Crystal & Case & Method & Remark & Outward kinetic energy of escaped rhenium (estimated, 11.34 eV recoil) [eV] & Outward kinetic energy of escaped rhenium (estimated, 14.88 eV recoil) [eV] \\
\hline
pristine rhenium (0001) surface & recoil ejection of Re from the surface, kick along the outward normal to the Re atom, which has 9 Re-Re bonds to the surface and is outermost, 0.79 nm² cell at 0 K & r2SCAN molecular dynamics & not checked against measurements & 0.51 & 4.08 \\